Calculations on triclinic As₅N₂S₈Br₅ [P1] with r²SCAN+D4 yield an energy of formation of -0.04 eV per atom.

Calculations on orthorhombic YPb [Cmcm] with r2SCAN yield an energy of formation of -0.68 eV per atom.

With r2SCAN, we obtain for Fe2C [Pnnm] an energy of formation of 0.20 eV per atom. When Fe2C (phase not stated) is measured, the formation enthalpy is 20.6 kJ/mol (298 K).

Calculations on hexagonal Gd₂RuAl₃ [P6₃/mmc] with PBE yield an energy of formation of -0.59 eV per atom.

Calculations on monoclinic B₂As [C2/m] with r2SCAN yield an energy of formation of -0.15 eV per atom.

With r²SCANh, we obtain for monoclinic RbLiHfO₃ [C2/m] an energy of formation of -2.82 eV per atom.

Calculations on rhombohedral C [R-3m] with r²SCAN+rVV10 yield an energy of formation of 0.01 eV per atom. As measured, C (diamond, Fd-3m) has a formation enthalpy of 1.88 kJ/mol (298 K, relative to graphite).

Calculations on cubic Ir₂As [Fm-3m] with r2SCAN yield an energy of formation of -0.04 eV per atom.

With r2SCAN, we obtain for orthorhombic V₃Ru₃Ir₂ [Cmmm] an energy of formation of -0.38 eV per atom.

Calculations on hexagonal PdBi [P6/mmm] with PBE yield an energy of formation of -0.18 eV per atom.

With optB86b-vdW, we obtain for orthorhombic SrIBr [Pnma] an energy of formation of -2.01 eV per atom.

Calculations on triclinic CaHo₅IO₁₂ [P1] with PBE yield an energy of formation of -2.82 eV per atom.

Calculations on monoclinic Y₂Te₃ [C2/m] with r²SCAN+rVV10 yield an energy of formation of -1.55 eV per atom.

With r²SCAN+D4, we obtain for orthorhombic SiH₂F₂ [Fmm2] an energy of formation of -1.68 eV per atom.

Calculations on orthorhombic Co(OH)₂ [P2₁2₁2₁] with r²SCAN+rVV10 yield an energy of formation of -1.05 eV per atom. In the lab, Co(OH)2 (P-3m1) shows a formation enthalpy of -539.7 kJ/mol (298 K, pink form).

With r2SCAN, we obtain for rhombohedral NaYbO₂ [R-3m] an energy of formation of -2.82 eV per atom.

With r2SCAN, we obtain for rhombohedral CsRbHg₃In [R3m] an energy of formation of -0.22 eV per atom.

Calculations on AgAuCl4 [P21/c] with rev-vdW-DF2 yield an energy of formation of -0.46 eV per atom.

Calculations on Li3Co2O5 [P-1] with r²SCAN+U yield an energy of formation of -1.66 eV per atom.

Calculations on rhombohedral U₂Re₂Os [R-3m] with r2SCAN yield an energy of formation of -0.03 eV per atom.

Calculations on rhombohedral VWF₆ [R-3] with r²SCAN+U yield an energy of formation of -2.83 eV per atom.

Calculations on hexagonal Be₃Ti₂N₄ [P6₃/mmc] with r2SCAN yield an energy of formation of -1.48 eV per atom.

With PBE, we obtain for tetragonal Pu₃Ru₂In [P4/mmm] an energy of formation of -0.16 eV per atom.

With r2SCAN, we obtain for tetragonal MnSnN₂ [I-42d] an energy of formation of -0.17 eV per atom.

Calculations on orthorhombic CrVI₆ [Fdd2] with r²SCAN+rVV10 yield an energy of formation of -0.67 eV per atom.

Calculations on monoclinic KTi₂VO₆ [C2/m] with r²SCAN+rVV10 yield an energy of formation of -3.04 eV per atom.

With HSE06, we obtain for cubic ThNF [F-43m] an energy of formation of -2.87 eV per atom.

With r2SCAN, we obtain for cubic MgAuAl [F-43m] an energy of formation of -0.46 eV per atom.

With PBE, we obtain for cubic Mn₅O₈ [F-43m] an energy of formation of -1.63 eV per atom.

With r²SCAN0, we obtain for tetragonal CsKCa₂F₆ [P4/mmm] an energy of formation of -3.78 eV per atom.

With r²SCAN0, we obtain for tetragonal B₄O₄F₄ [I4/mmm] an energy of formation of -2.80 eV per atom. As measured, B3O3F3 (phase not stated) has a formation enthalpy of -2454 kJ/mol (298.15 K, solution calorimetry).

With r2SCAN, we obtain for monoclinic Cs₂NiAs₂ [C2/m] an energy of formation of -0.50 eV per atom.